Calculations on the (11-20) face of trigonal Zr3NbGa2C2 (space group P3m1) (6.5 Å thick layer) with r2SCAN yield a surface energy per unit area of 2.07 J/m2.
With r2SCAN, we obtain for the (100) surface of Ga3Al2N2P3 (space group I-4m2) (5.4 Å film) an average nearest-neighbor distance ⟨d_NN⟩ of 2.071 Å, a vertical distance between the film's topmost and bottommost nuclei of 4.295 Å and a shortest interatomic contact of 1.878 Å.
Calculations on a scandium substitutional on titanium in L12 TiPt3 (1 out of 8) with PBEsol (remark: doubtful) yield a D(E) averaged from about 0.4 eV below to about 0.4 eV above E_F of 0.551 states/eV per atom.
Calculations on a tungsten substitutional on niobium (12-fold site) in tetragonal Nb5As4 (space group I4/m) (1 out of 15) with PBEsol yield a D(E) averaged from about 0.4 eV below to about 0.4 eV above E_F of 0.405 states/eV per atom.
Calculations on the (110) face of tetragonal V3Ag2 (space group I4/mmm) (6.4 Å thick layer) with r2SCAN+SOC yield a D(E) averaged from about 0.2 eV below to about 0.2 eV above E_F of 0.740 states/eV per atom.
Calculations on Cd substituting for Ga (site 1 of 2) in In3Ga2AlN6 (space group R3) (1 in 4) with HSE06 (remark: doubtful) yield a calculated max. energy gap near E_F of 1.485 eV, a net spin magnetic moment per cell of 0.000 μ_B and a maximum site-projected spin moment of 0.136 μ_B.
Calculations on the (11-20) face of rhombohedral CoPdSi4 (space group R-3m) (5.8 Å thick layer) with PBEsol (remark: doubtful: the cell's symmetry or starting geometry may have kept it from a lower structure) yield an E_vac − E_F of 4.89 eV.
Calculations on the (100) surface of HfZrAs2S2 (space group Imm2) (5.3 Å film) with r2SCAN yield an average nearest-neighbor distance ⟨d_NN⟩ of 2.500 Å, a vertical distance between the film's topmost and bottommost nuclei of 4.339 Å and a shortest interatomic contact of 2.403 Å.
With rVV10, we obtain for trigonal As (space group P-3m1) a D(E) averaged from about 0.4 eV below to about 0.4 eV above E_F of 0.137 states/eV per atom.
Calculations on orthorhombic Cu2ZnSiSe2Te2 (space group Fmm2) with HSEsol yield a calculated E_gap of 0.96 eV.
Calculations on a germanium substitutional on cadmium in stannite-type Cu2CdSnS4 (1 out of 4) with PBEsol yield an optical reflectance for 589 nm light of 27.02 %, a refractive index at 589 nm of 2.930, an extinction coefficient at 589 nm of 0.783, a refractive index at 193 nm of 2.007 and an extinction coefficient at 193 nm of 1.868.
Calculations on monoclinic BaC2 (space group C2/c) with PET-OMat-S+D3(BJ) (machine-learned potential) yield a mean atomic volume of 23.3 A^3/atom.
Calculations on hexagonal HfCuZn (space group P-62m) with PBEsol yield an E_form of -0.24 eV/atom.
Calculations on a neutral nickel-on-silicon antisite defect (next to 3 Co and 1 Ni) in rhombohedral Hf2CoNiSi2 (space group R3m) (24-atom host supercell, chemical potentials taken from the elemental phases) with PBEsol yield a formation energy E_f of 2.41 eV.
With r2SCAN+SOC, we obtain for tetragonal Ca2LaZn3 (space group P4/mmm) a D(E) averaged from about 0.2 eV below to about 0.2 eV above E_F of 0.756 states/eV per atom.
With HSE06, we obtain for a tin substitutional on magnesium in tetragonal MgLa2CBi (space group P4/mmm) (1 out of 6) (remark: doubtful) an energy of substitution of 0.70 eV.
Calculations on Sn substituting for Al (site 3 of 3) in Ca2MgAu3Al4 (space group C222) (1 in 12) with r2SCAN yield a D(E) averaged from about 0.4 eV below to about 0.4 eV above E_F of 0.466 states/eV per atom.
Calculations on Ba3Zn2Ge4 (space group C2/m) with vdW-DF3-opt2 yield a D(E) averaged from about 0.2 eV below to about 0.2 eV above E_F of 0.303 states/eV per atom.
Calculations on the (100) surface of Ba6Mg5Ag (space group Cmmm) (9.0 Å film) with HISS yield a calculated E_gap of 0.00 eV.
Calculations on a silver substitutional on cadmium in chalcopyrite CdSnP2 (1 out of 8) with r2SCAN+SOC yield an energy of substitution of 1.35 eV.
With r2SCAN, we obtain for tetragonal PdTl2BrCl5 (space group I4mm) an electron effective mass of 0.59 m_e.
With HSE06, we obtain for a gallium substitutional on indium (site 1 of 3) in tetragonal Y2PdIn8 (space group P4/mmm) (1 out of 24) an energy of substitution of 0.03 eV.
With r2SCAN+rVV10+SOC, we obtain for orthorhombic Ti3Ga (space group Pmmn) an E_form of -0.36 eV/atom.
Calculations on a sheet of CuBi (space group Pmma) (2 layers) with rVV10 (remark: doubtful) yield an E_vac − E_F of 4.02 eV.
Calculations on the (11-20) face of rhombohedral Sc2TeS (space group R3m) (3.8 Å thick layer) with PBEsol yield an E_vac − E_F of 3.74 eV.
Calculations on an arsenic substitutional on sulfur in monoclinic Cu2B2SSe3 (space group C2) (1 out of 4) with r2SCAN yield an energy of substitution of 1.44 eV.
Calculations on LaCuNiGe2 (space group P4/nmm) with LDA (remark: doubtful: it includes the strain energy of another functional's geometry) yield an E_form of -0.68 eV/atom.
Calculations on Zn substituting for Ga (site 4 of 5) in Ga5AlNP5 (space group Pm) (1 in 10) with SOGGA (remark: doubtful: it includes the strain energy of another functional's geometry) yield an energy of substitution of 1.00 eV.
With PBEsol, we obtain for the (100) face of tetragonal ErCo2Si2 (space group I4/mmm) (3.8 Å thick layer) a magnetic moment of 0.52 μB per atom.
Calculations on the (11-20) face of trigonal MgZn3Se3Te (space group P3m1) (6.2 Å thick layer) with HSE06 yield a surface energy per unit area of 0.32 J/m2.
Calculations on a slab cut parallel to the (001) plane of CsHg2GaSe4 (~9 Å thick, indexed on the ordered crystal's axes, outermost Hg replaced by Zn) with HISS yield a calculated minimum direct energy gap of 3.068 eV.
With HSE06, we obtain for the (100) surface of InAlAsSb (space group Pmmn) (22.5 Å film) an E_vac − E_F of 4.19 eV.